First-principles data

Compound; Symmetry; Functional; Result
Ca3CoO; #221; PBEsol; volume 20.3 Å³ per atom
In6OS2Se6; #44; SevenNet-0 (machine-learned potential); bulk modulus 16 GPa